Calculated properties

MgZrN2 in R-3m, (0001) plane strained biaxially by -1%
functional: r²SCAN
V/N: 11.3 Å³ per atom